First-principles data

Crystal; Case; Functional; Remark; Product-state length of the newly formed Hf–Ge bond [Å]
H-covered Si0.5Ge0.5(100)-(2×1) in which both atoms of every dimer carry one H each; reaction Ge-H* + Hf(NEtMe)4 → Ge-Hf(NEtMe)3* + HNEtMe (Hf(NEtMe)4 = tetrakis(ethylmethylamido)hafnium), 1.22 nm² cell; r2SCAN+rVV10; one random arrangement of the alloy; 2.81